Calculated properties

At the r2SCAN+rVV10 level, As1 Ba1 F1 Zn1 in P4/nmm, No. 129 shows a mean atomic volume of 21.0 Å^3/atom. At the r2SCAN+rVV10 level, SiTe in Cmc21 shows a density ρ of 4.51 g/cm^3 and an E_coh per atom of 3.68 eV atom⁻¹. At the r²SCAN level, O5 Te1 Tl1 V1 in P1, No. 1 shows a mean atomic volume of 19.3 Å^3/atom. According to r²SCAN, hafnium(II) oxide in Pm-3m, No. 221 has a density ρ of 11.77 g/cm^3, an E_coh per atom of 7.20 eV atom⁻¹ and an electronic DOS g(E_F) of 0.717 per eV per atom. At the r2SCAN+rVV10 level, Si3Cl4F6 in P-1 shows a mean atomic volume of 20.3 Å^3/atom. According to PBEsol, Au2 Nb2 Re1 in I4/mmm, No. 139 has an enthalpy of formation of -0.15 eV atom⁻¹. According to r²SCAN, Ge1 Nb1 Y1 in P4/nmm, No. 129 has a density ρ of 6.63 g/cm^3, an E_coh per atom of 5.57 eV atom⁻¹ and an electronic DOS g(E_F) of 0.324 per eV per atom. At the r²SCAN level, As4 Ba1 Cu4 Ra1 in P4mm, No. 99 shows an energy width of the hyperbolic regime of 0.16 eV, a chroma in the L*a*b* color space of 13, a lightness L* of 60, an a* (redness/greenness) of 2, a colour coordinate b* of -13 and a lowest of the three principal plasma energies of 2.09 eV.